Cu$_3$Au$_2$Sn (space group C2) / HISS (remark: doubtful) / energy of mixing from Au5Sn and Cu5Sn in the R32 structure: -38.67 meV/atom